DFT results

monoclinic RbCrI₃(100) surface (space group C2/m), 6.8 Å film / r2SCAN (remark: doubtful: the cell's symmetry or starting geometry may have kept it from a lower structure) / work function: 3.8 eV
beta-gallia, Ni substituting for Ga (Ni_Ga) (6-fold site), 25% Ni / PBEsol / net spin moment of the cell: 1 μB / largest spin moment on one atom: 0.758 μB
tetragonal Rb₂AgAuH₆(100) surface (space group I4/mmm), 11.7 Å film / LAK / computed band gap: 2.9 eV
monoclinic CrWN₂ (space group Cm), H substituting for N (H_N) (site 2 of 2), 1 in 16 / PBEsol / lattice constant a: 4.906 Å / lattice constant b: 2.867 Å / lattice constant c: 5.455 Å / mean distance from the doped site to its 6 nearest neighbours: 2.020 Å / change in volume per atom: -1.464 %
SrHgO2, (11-20) film, about 12 Å thick, with Zn for the outermost Hg / optB88-vdW / ionization energy: 4.2 eV
SrOsO3 (space group C2/m) / MACE-MPA-0 (machine-learned potential) / volume: 16 Å³/atom
trigonal Mg₄Au₂Ag₃ (space group P3̄m1) / MS0 / density of states within about 0.4 eV of the Fermi level: 0.262 states/eV per atom
orthorhombic strontium digermanide (space group Pnma), Ba substituting for Sr (Ba_Sr) (9-fold site), 1 in 8 / r2SCAN / lattice constant a: 8.879 Å / lattice constant b: 6.619 Å / lattice constant c: 11.29 Å / mean distance from the doped site to its 9 nearest neighbours: 3.401 Å / change in volume per atom: 2.071 %
α-thorium(IV) chloride(100) surface, 9.7 Å film / HISS / computed band gap: 6.3 eV
triclinic ScSe₂ (space group P1̄) / LDA (remark: doubtful) / mean electron mass: 0.49 m_e
hexagonal Ti₄ZnGeC₂ (space group P6̄m2) / r2SCAN / lattice constant a: 3.066 Å / lattice constant c: 13.26 Å / density: 5.436 g/cm³ / mean distance to the nearest neighbour: 2.281 Å / shortest distance between two atoms: 2.105 Å
HfRhSn (space group P-62c), neutral O interstitial, 36-atom cell, from the pure elements / PBEsol / defect formation energy: -3.0 eV